Calculated properties

| compound | case | method | remark | Arrhenius E$_a$ of defect diffusivity D, charge +1, 100–400 °C [eV] | log10 of the Arrhenius prefactor of the diffusivity in cm²/s for charge +1 between 100 and 400 °C |
|---|---|---|---|---|---|
| H interstitial in amorphous InGaZnO$_4$ (cooling rate 270 K/ps) | S1 (168-atom structural model) | HSE06 (relaxed in HSE06) + transition-state theory with r2SCAN prefactors | a learned potential made the glass; the activation energy is too high, to judge by measurements | 1.35 | -0.8 |